Computed values

1. amorphous WO3 with 4.1 OH per nm² (a model of tungsten's native oxide), (2,4-dimethylpentadienyl)(ethylcyclopentadienyl)ruthenium adsorbed, 1.46 nm² cell, gas at 10 Pa: transition-state theory on rev-vdW-DF2//r²SCAN+rVV10 (remark: not checked against measurements; one patch of a glass that a learned potential made) common logarithm of the fraction of sites occupied by the intact molecule at equilibrium at 250 °C, disregarding reactions -6.7